Relaxed structures from a DFT study of these cases:
- MoF6 adsorbed on a full inhibitor layer of acetylacetone (enol) (bound by Hacac → C5H7O2* + ½ H2; 3.3 per nm²) on bare Mo(110)
- the reaction MoF6 → MoF4* + F* + F* at a full inhibitor layer of acetylacetone (enol) (bound by Hacac → C5H7O2* + ½ H2; 3.3 per nm²) on bare Mo(110)
- the reaction MoF6 → MoF5* + F* at a full inhibitor layer of acetylacetone (enol) (bound by Hacac → C5H7O2* + ½ H2; 3.3 per nm²) on bare Mo(110)
- the reaction [C5H7O2]* + MoF6 → F* + [C5H7O2]MoF5* at a full inhibitor layer of acetylacetone (enol) (bound by Hacac → C5H7O2* + ½ H2; 3.3 per nm²) on bare Mo(110)

They can include metastable forms and reference structures, such as a clean host or a free molecule. Learned potentials proposed many of the starting structures, and made any amorphous part.

A slab (C20F6H28Mo89O8), relaxed in r2SCAN+rVV10 with the first 44 atoms held:
151
Lattice="12.9631 0 0 -6.1003 11.8623 0 0 0 25" pbc="T T F"
Mo 6.482 0 6
Mo 9.15 0.539 6
Mo 11.819 1.078 6
Mo 1.525 1.618 6
Mo 4.194 2.157 6
Mo 6.863 2.696 6
Mo 9.532 3.235 6
Mo -0.762 3.774 6
Mo 1.906 4.314 6
Mo 4.575 4.853 6
Mo 7.244 5.392 6
Mo -3.05 5.931 6
Mo -0.381 6.47 6
Mo 2.288 7.01 6
Mo 4.957 7.549 6
Mo 7.625 8.088 6
Mo -2.669 8.627 6
Mo 0 9.166 6
Mo 2.669 9.706 6
Mo 5.338 10.245 6
Mo -4.957 10.784 6
Mo -2.288 11.323 6
Mo 0 0 8.223
Mo 2.669 0.539 8.223
Mo 5.338 1.078 8.223
Mo 8.007 1.618 8.223
Mo 10.676 2.157 8.223
Mo 0.381 2.696 8.223
Mo 3.05 3.235 8.223
Mo 5.719 3.774 8.223
Mo 8.388 4.314 8.223
Mo -1.906 4.853 8.223
Mo 0.763 5.392 8.223
Mo 3.431 5.931 8.223
Mo 6.1 6.47 8.223
Mo 8.769 7.01 8.223
Mo -1.525 7.549 8.223
Mo 1.144 8.088 8.223
Mo 3.813 8.627 8.223
Mo 6.482 9.166 8.223
Mo -3.813 9.706 8.223
Mo -1.144 10.245 8.223
Mo 1.525 10.784 8.223
Mo 4.194 11.323 8.223
Mo 9.146 0.513 10.414
Mo 11.811 1.062 10.417
Mo 1.553 1.606 10.446
Mo 6.86 2.678 10.425
Mo 9.52 3.272 10.433
Mo -0.754 3.767 10.425
Mo 1.894 4.323 10.365
Mo 7.269 5.394 10.446
Mo 7.634 8.061 10.425
Mo -2.673 8.64 10.416
Mo 5.345 10.237 10.441
Mo 6.498 0.009 10.468
Mo 4.205 2.157 10.493
Mo 4.592 4.859 10.501
Mo -3.013 5.971 10.505
Mo -0.37 6.508 10.537
Mo 2.286 7.005 10.467
Mo 4.976 7.548 10.469
Mo -0.019 9.18 10.536
Mo 2.669 9.679 10.495
Mo -4.965 10.797 10.491
Mo -2.274 11.331 10.454
Mo 10.701 2.123 12.538
Mo -0.011 0.08 12.597
Mo 5.248 1.163 12.63
Mo 8.093 1.668 12.642
Mo 0.408 2.768 12.555
Mo 2.931 3.238 12.623
Mo 8.361 4.322 12.581
Mo 0.757 5.386 12.624
Mo 3.463 5.851 12.577
Mo 8.832 6.961 12.641
Mo 3.732 8.675 12.606
Mo 6.483 9.094 12.645
Mo -3.851 9.749 12.558
Mo -1.135 10.328 12.61
Mo 2.574 0.566 12.732
Mo 5.883 3.777 12.705
Mo 6.135 6.47 12.705
Mo 1.553 10.777 12.724
Mo 4.157 11.314 12.659
Mo -1.684 4.81 12.751
Mo -1.643 7.728 12.844
Mo 1.165 8.059 12.854
O 5.773 10.869 14.022
O 8.771 0.144 14.133
O -1.31 3.102 14.131
O 9.651 5.354 14.055
O 4.724 6.533 14.211
F -0.003 11.39 14.218
O 5.223 2.513 14.277
O 0.882 6.412 14.312
O 1.332 0.251 14.357
C 3.782 4.391 14.447
F 2.583 8.423 14.45
C 5.083 5.18 14.496
F -1.308 9.263 14.455
C 9.384 2.405 14.572
C 3.922 2.94 14.619
C -0.346 5.715 14.618
C 7.78 9.707 14.553
C -4.247 10.848 14.616
C 10.809 2.092 14.653
C -2.862 6.552 14.669
C 6.314 9.746 14.672
C 8.392 1.353 14.752
C -1.426 6.719 14.769
H 9.053 3.366 14.974
H 3.016 4.832 15.098
H 8.164 8.867 15.113
Mo 0.789 9.6 15.194
H -1.18 7.444 15.543
H 12.421 1.024 15.575
H 0.632 4.062 15.646
H 8.211 6.987 15.64
H -2.379 11.352 15.609
H 4.505 9.258 15.706
C 11.386 1.304 15.778
C -0.093 4.856 15.84
C 5.813 5.087 15.817
H 6.737 5.664 15.797
C -3.312 10.827 15.794
H 10.798 0.401 15.949
H 6.652 0.744 15.917
H 3.634 1.284 15.946
C 3.409 2.343 15.896
C 9.273 6.898 15.878
C 5.582 9.288 15.886
C 7.569 1.316 15.997
H 2.33 2.469 15.985
H 6.062 4.05 16.037
H -3.027 9.811 16.048
F 2.269 10.346 16.063
H -1.018 4.397 16.187
H 5.906 8.283 16.159
H 7.315 2.343 16.258
H -3.344 7.825 16.332
F 0.855 8.066 16.253
F -0.398 10.399 16.451
H 0.295 5.512 16.627
H 5.171 5.477 16.617
H 9.388 6.1 16.621
H 11.358 1.906 16.695
H 5.772 9.959 16.734
H -3.813 11.279 16.659
H 8.166 0.891 16.811
H 3.89 2.831 16.753

A slab (C20F6H28Mo89O8, net moment 1.8 μB), relaxed in r2SCAN+rVV10 with the first 44 atoms held:
151
Lattice="12.9631 0 0 -6.1003 11.8623 0 0 0 25" pbc="T T F"
Mo 6.482 0 6
Mo 9.15 0.539 6
Mo 11.819 1.078 6
Mo 1.525 1.618 6
Mo 4.194 2.157 6
Mo 6.863 2.696 6
Mo 9.532 3.235 6
Mo -0.762 3.774 6
Mo 1.906 4.314 6
Mo 4.575 4.853 6
Mo 7.244 5.392 6
Mo -3.05 5.931 6
Mo -0.381 6.47 6
Mo 2.288 7.01 6
Mo 4.957 7.549 6
Mo 7.625 8.088 6
Mo -2.669 8.627 6
Mo 0 9.166 6
Mo 2.669 9.706 6
Mo 5.338 10.245 6
Mo -4.957 10.784 6
Mo -2.288 11.323 6
Mo 0 0 8.223
Mo 2.669 0.539 8.223
Mo 5.338 1.078 8.223
Mo 8.007 1.618 8.223
Mo 10.676 2.157 8.223
Mo 0.381 2.696 8.223
Mo 3.05 3.235 8.223
Mo 5.719 3.774 8.223
Mo 8.388 4.314 8.223
Mo -1.906 4.853 8.223
Mo 0.763 5.392 8.223
Mo 3.431 5.931 8.223
Mo 6.1 6.47 8.223
Mo 8.769 7.01 8.223
Mo -1.525 7.549 8.223
Mo 1.144 8.088 8.223
Mo 3.813 8.627 8.223
Mo 6.482 9.166 8.223
Mo -3.813 9.706 8.223
Mo -1.144 10.245 8.223
Mo 1.525 10.784 8.223
Mo 4.194 11.323 8.223
Mo 9.15 0.519 10.409
Mo 11.812 1.062 10.419
Mo 1.555 1.605 10.448
Mo 6.861 2.68 10.424
Mo 9.522 3.272 10.433
Mo -0.752 3.766 10.427
Mo 1.894 4.324 10.366
Mo 7.267 5.394 10.446
Mo 7.634 8.06 10.427
Mo -2.673 8.638 10.417
Mo 5.346 10.238 10.443
Mo 6.502 0.004 10.468
Mo 4.207 2.155 10.498
Mo 4.59 4.86 10.501
Mo -3.013 5.968 10.504
Mo -0.374 6.504 10.536
Mo 2.278 7.007 10.47
Mo 4.975 7.55 10.468
Mo -0.027 9.172 10.53
Mo 2.672 9.686 10.49
Mo -4.963 10.797 10.492
Mo -2.271 11.329 10.458
Mo 10.7 2.123 12.54
Mo -0.011 0.08 12.596
Mo 5.257 1.158 12.639
Mo 8.087 1.667 12.641
Mo 0.407 2.767 12.558
Mo 2.926 3.244 12.627
Mo 8.36 4.318 12.584
Mo 0.763 5.391 12.634
Mo 3.47 5.852 12.584
Mo 8.836 6.958 12.641
Mo 3.735 8.669 12.607
Mo 6.481 9.094 12.645
Mo -3.85 9.75 12.56
Mo -1.132 10.325 12.624
Mo 2.577 0.564 12.736
Mo 5.884 3.777 12.707
Mo 6.134 6.469 12.708
Mo 1.535 10.8 12.652
Mo 4.156 11.32 12.658
Mo -1.679 4.808 12.758
Mo -1.649 7.73 12.848
Mo 1.193 8.064 12.802
O 5.77 10.871 14.021
O 8.753 0.112 14.123
O -1.316 3.096 14.141
O 9.652 5.352 14.058
O 4.731 6.53 14.22
F -0.007 11.349 14.214
O 5.219 2.514 14.276
O 0.868 6.441 14.305
O 1.329 0.254 14.357
F -1.341 9.246 14.443
C 3.781 4.394 14.452
C 5.086 5.177 14.502
F 2.567 8.426 14.451
C 9.378 2.38 14.573
C 3.917 2.941 14.62
C -0.35 5.727 14.618
C 7.775 9.711 14.553
C -4.251 10.851 14.616
C 8.386 1.325 14.747
C 10.806 2.078 14.655
C -2.868 6.55 14.676
C 6.31 9.751 14.673
C -1.434 6.723 14.778
H 9.043 3.337 14.98
H 3.02 4.835 15.107
H 8.159 8.871 15.116
Mo 0.789 9.556 15.328
H 12.418 1.013 15.583
H 0.648 4.084 15.641
H 8.202 6.986 15.638
H -1.183 7.446 15.554
H -2.381 11.351 15.608
H 4.498 9.278 15.715
C 11.382 1.29 15.781
C -0.079 4.873 15.841
C 5.819 5.077 15.82
H 6.733 5.669 15.807
C -3.315 10.828 15.795
H 6.622 0.742 15.884
H 3.626 1.283 15.943
C 3.407 2.343 15.897
C 9.262 6.897 15.88
C 5.576 9.293 15.887
H 10.793 0.388 15.953
C 7.555 1.284 15.987
H 2.328 2.474 15.991
H 6.084 4.041 16.028
H -3.032 9.812 16.05
H -0.999 4.407 16.196
H 5.89 8.283 16.153
F 2.308 10.297 16.193
H 7.329 2.311 16.272
H -3.355 7.823 16.335
F 0.892 8.025 16.43
F -0.416 10.382 16.516
H 5.171 5.447 16.626
H 0.311 5.535 16.621
H 9.374 6.099 16.624
H 11.35 1.894 16.697
H 5.778 9.956 16.737
H -3.814 11.283 16.659
H 8.132 0.818 16.791
H 3.894 2.827 16.753

A slab (C20F6H28Mo89O8), relaxed in r2SCAN+rVV10 with the first 44 atoms held:
151
Lattice="12.9631 0 0 -6.1003 11.8623 0 0 0 25" pbc="T T F"
Mo 6.482 0 6
Mo 9.15 0.539 6
Mo 11.819 1.078 6
Mo 1.525 1.618 6
Mo 4.194 2.157 6
Mo 6.863 2.696 6
Mo 9.532 3.235 6
Mo -0.762 3.774 6
Mo 1.906 4.314 6
Mo 4.575 4.853 6
Mo 7.244 5.392 6
Mo -3.05 5.931 6
Mo -0.381 6.47 6
Mo 2.288 7.01 6
Mo 4.957 7.549 6
Mo 7.625 8.088 6
Mo -2.669 8.627 6
Mo 0 9.166 6
Mo 2.669 9.706 6
Mo 5.338 10.245 6
Mo -4.957 10.784 6
Mo -2.288 11.323 6
Mo 0 0 8.223
Mo 2.669 0.539 8.223
Mo 5.338 1.078 8.223
Mo 8.007 1.618 8.223
Mo 10.676 2.157 8.223
Mo 0.381 2.696 8.223
Mo 3.05 3.235 8.223
Mo 5.719 3.774 8.223
Mo 8.388 4.314 8.223
Mo -1.906 4.853 8.223
Mo 0.763 5.392 8.223
Mo 3.431 5.931 8.223
Mo 6.1 6.47 8.223
Mo 8.769 7.01 8.223
Mo -1.525 7.549 8.223
Mo 1.144 8.088 8.223
Mo 3.813 8.627 8.223
Mo 6.482 9.166 8.223
Mo -3.813 9.706 8.223
Mo -1.144 10.245 8.223
Mo 1.525 10.784 8.223
Mo 4.194 11.323 8.223
Mo 9.146 0.522 10.394
Mo 11.811 1.069 10.406
Mo 6.85 2.673 10.411
Mo 9.516 3.273 10.431
Mo -0.754 3.77 10.423
Mo 1.896 4.327 10.367
Mo 7.261 5.391 10.439
Mo 7.638 8.064 10.412
Mo -2.67 8.651 10.426
Mo 5.349 10.242 10.435
Mo 1.546 1.607 10.453
Mo 4.205 2.151 10.503
Mo 4.587 4.853 10.512
Mo -3.016 5.97 10.502
Mo -0.369 6.509 10.541
Mo 2.291 7.009 10.487
Mo 4.967 7.548 10.467
Mo -0.018 9.162 10.521
Mo 2.668 9.683 10.494
Mo -4.958 10.796 10.496
Mo -2.282 11.335 10.464
Mo 0.383 11.854 10.463
Mo 10.693 2.117 12.527
Mo 0.405 2.774 12.548
Mo 12.918 0.07 12.592
Mo 8.054 1.637 12.633
Mo 2.923 3.234 12.631
Mo 8.364 4.292 12.58
Mo 0.772 5.383 12.635
Mo 3.49 5.839 12.61
Mo 8.817 6.947 12.63
Mo 3.768 8.664 12.604
Mo 6.482 9.074 12.621
Mo -3.872 9.747 12.58
Mo 4.159 11.352 12.643
Mo 2.546 0.558 12.742
Mo 5.327 1.126 12.679
Mo 5.893 3.757 12.704
Mo -1.679 4.809 12.748
Mo 6.154 6.501 12.674
Mo -1.122 10.326 12.704
Mo 1.508 10.763 12.65
Mo -1.66 7.713 12.832
Mo 1.136 8.111 12.86
O 9.639 5.338 14.043
O 5.717 10.876 14.029
O 8.748 0.129 14.075
O -1.332 3.097 14.127
O 4.832 6.445 14.23
O 1.243 0.278 14.337
O 5.248 2.513 14.27
O 0.86 6.412 14.306
F 2.794 8.124 14.304
F -0.788 11.634 14.435
C 3.794 4.355 14.452
C 5.133 5.084 14.494
F -1.73 9.273 14.486
C 7.723 9.717 14.526
C 10.782 2.091 14.645
C 9.355 2.39 14.553
C 3.93 2.897 14.61
C -0.363 5.712 14.61
C -2.881 6.542 14.65
C 6.255 9.738 14.647
C -4.335 10.888 14.643
C 8.375 1.322 14.73
C -1.448 6.715 14.758
H 9.008 3.342 14.965
Mo 0.306 9.799 15.024
H 3.05 4.806 15.122
H 8.117 8.886 15.095
H -1.2 7.438 15.531
H 12.387 1.033 15.592
H 8.184 6.989 15.604
H 0.616 4.069 15.654
H 4.45 9.236 15.686
C 11.35 1.311 15.782
C -0.113 4.861 15.839
C 5.876 4.96 15.807
H 6.837 5.471 15.763
C 9.246 6.912 15.845
F 1.922 10.364 15.786
H -2.57 11.376 15.828
H 6.618 0.717 15.863
C 3.453 2.291 15.898
C 5.529 9.264 15.861
C -3.536 10.899 15.919
H 10.762 0.408 15.954
H 3.812 1.271 15.986
C 7.551 1.26 15.969
H 2.364 2.285 15.961
F 0.648 8.222 15.99
H 6.054 3.915 16.051
H 5.851 8.255 16.117
H -1.038 4.4 16.186
H 7.318 2.283 16.263
H -3.371 7.852 16.272
H -3.336 9.892 16.269
H 5.273 5.412 16.604
H 0.269 5.524 16.622
H 9.365 6.135 16.61
F -0.693 10.407 16.557
H 11.31 1.92 16.694
H 3.85 2.86 16.746
H 5.728 9.924 16.714
H -4.125 11.422 16.682
H 8.13 0.793 16.772

A slab (C20F6H28Mo89O8, net moment 1.8 μB), relaxed in r2SCAN+rVV10 with the first 44 atoms held:
151
Lattice="12.9631 0 0 -6.1003 11.8623 0 0 0 25" pbc="T T F"
Mo 6.482 0 6
Mo 9.15 0.539 6
Mo 11.819 1.078 6
Mo 1.525 1.618 6
Mo 4.194 2.157 6
Mo 6.863 2.696 6
Mo 9.532 3.235 6
Mo -0.762 3.774 6
Mo 1.906 4.314 6
Mo 4.575 4.853 6
Mo 7.244 5.392 6
Mo -3.05 5.931 6
Mo -0.381 6.47 6
Mo 2.288 7.01 6
Mo 4.957 7.549 6
Mo 7.625 8.088 6
Mo -2.669 8.627 6
Mo 0 9.166 6
Mo 2.669 9.706 6
Mo 5.338 10.245 6
Mo -4.957 10.784 6
Mo -2.288 11.323 6
Mo 0 0 8.223
Mo 2.669 0.539 8.223
Mo 5.338 1.078 8.223
Mo 8.007 1.618 8.223
Mo 10.676 2.157 8.223
Mo 0.381 2.696 8.223
Mo 3.05 3.235 8.223
Mo 5.719 3.774 8.223
Mo 8.388 4.314 8.223
Mo -1.906 4.853 8.223
Mo 0.763 5.392 8.223
Mo 3.431 5.931 8.223
Mo 6.1 6.47 8.223
Mo 8.769 7.01 8.223
Mo -1.525 7.549 8.223
Mo 1.144 8.088 8.223
Mo 3.813 8.627 8.223
Mo 6.482 9.166 8.223
Mo -3.813 9.706 8.223
Mo -1.144 10.245 8.223
Mo 1.525 10.784 8.223
Mo 4.194 11.323 8.223
Mo 9.151 0.519 10.409
Mo 11.812 1.062 10.418
Mo 1.554 1.605 10.448
Mo 6.861 2.68 10.425
Mo 9.522 3.271 10.433
Mo -0.752 3.767 10.428
Mo 1.894 4.325 10.367
Mo 7.267 5.394 10.446
Mo 7.634 8.06 10.426
Mo -2.674 8.638 10.418
Mo 5.346 10.237 10.443
Mo 6.502 0.005 10.467
Mo 4.207 2.155 10.498
Mo 4.589 4.86 10.502
Mo -3.013 5.968 10.504
Mo -0.375 6.504 10.536
Mo 2.279 7.007 10.471
Mo 4.975 7.55 10.469
Mo -0.028 9.172 10.53
Mo 2.673 9.686 10.491
Mo -4.964 10.797 10.491
Mo -2.27 11.33 10.458
Mo 10.7 2.123 12.541
Mo -0.014 0.08 12.596
Mo 5.257 1.159 12.639
Mo 8.086 1.666 12.642
Mo 0.407 2.767 12.557
Mo 2.926 3.244 12.626
Mo 8.361 4.318 12.584
Mo 0.763 5.392 12.635
Mo 3.47 5.852 12.586
Mo 8.837 6.958 12.642
Mo 3.735 8.668 12.607
Mo 6.484 9.093 12.646
Mo -3.851 9.751 12.559
Mo -1.132 10.325 12.622
Mo 2.576 0.563 12.737
Mo 5.884 3.777 12.707
Mo 6.135 6.47 12.708
Mo 1.534 10.8 12.651
Mo 4.156 11.321 12.659
Mo -1.679 4.808 12.759
Mo -1.648 7.731 12.849
Mo 1.194 8.066 12.803
O 5.769 10.872 14.022
O 8.753 0.112 14.125
O -1.317 3.097 14.143
O 9.652 5.354 14.058
O 4.732 6.529 14.22
F -0.005 11.349 14.214
O 5.221 2.514 14.277
O 0.869 6.443 14.306
O 1.327 0.258 14.357
F -1.338 9.249 14.445
C 3.781 4.392 14.451
C 5.086 5.175 14.502
F 2.562 8.431 14.455
C 9.377 2.381 14.573
C 3.918 2.939 14.621
C -0.349 5.728 14.619
C 7.777 9.714 14.553
C -4.251 10.856 14.615
C 8.385 1.325 14.748
C 10.805 2.079 14.657
C -2.867 6.552 14.677
C 6.311 9.752 14.673
C -1.433 6.725 14.778
H 9.041 3.338 14.98
H 3.019 4.833 15.107
H 8.161 8.875 15.116
Mo 0.788 9.559 15.332
H 12.416 1.013 15.584
H 0.649 4.086 15.643
H 8.202 6.989 15.638
H -1.182 7.448 15.555
H -2.381 11.359 15.603
H 4.499 9.275 15.713
C 11.38 1.292 15.783
C -0.079 4.875 15.842
C 5.818 5.076 15.821
H 6.734 5.665 15.807
C -3.314 10.835 15.793
H 6.623 0.74 15.887
C 3.409 2.342 15.9
C 9.262 6.9 15.88
C 5.577 9.292 15.886
H 10.791 0.39 15.956
H 3.673 1.293 15.964
C 7.554 1.284 15.988
H 2.325 2.428 15.975
H 6.079 4.04 16.031
H -3.029 9.82 16.048
H -0.998 4.409 16.197
H 5.893 8.283 16.152
F 2.306 10.299 16.199
H 7.327 2.312 16.271
H -3.355 7.827 16.334
F 0.885 8.028 16.434
F -0.417 10.387 16.52
H 0.31 5.538 16.622
H 5.172 5.45 16.625
H 9.374 6.103 16.625
H 11.35 1.896 16.698
H 5.776 9.955 16.737
H -3.812 11.29 16.657
H 8.134 0.821 16.793
H 3.862 2.857 16.756
